Calculated properties

## SiCO glass without hydrogen (carbon content 9 at.%, represented by Si42C10O64), reaction Si-C + H2S → Si-SH + H-C of one molecule with one Si-C bond, at one 1.89 Å bond picked as typical, with the attacked Si bonded to 2 O and 2 C, and the leaving C to 4 Si at angles of 82°, 112° and 120° to the bond, with the molecule beside it, before it reacts
r2SCAN+rVV10 results
remark: the glass is a bond-switching model
r(Si_attacked–C_leaving): 1.89 Å
d(Si–S) between the attacked atom and the S from the molecule: 5.67 Å
interatomic distance between the reacting molecule's S and the migrating H: 1.34 Å
distance of the transferred hydrogen atom from the leaving carbon atom: 6.04 Å

## organosilicate glass (SiCOH) with 25% of the bridging O atoms replaced by CH2 (Si32C16O48H32 supercell), reaction Si-C + H2S → Si-SH + H-C of one molecule with one Si-C bond, at one 1.85 Å bond picked as typical, with the attacked Si bonded to 2 O and 2 C, and the leaving C to 2 H and 2 Si at angles of 110°, 110° and 111° to the bond, in the product
r2SCAN+rVV10 results
remark: the glass is a bond-switching model
r(Si_attacked–C_leaving): 3.64 Å
d(Si–S) between the attacked atom and the S from the molecule: 2.12 Å
interatomic distance between the reacting molecule's S and the migrating H: 2.58 Å
distance of the transferred hydrogen atom from the leaving carbon atom: 1.08 Å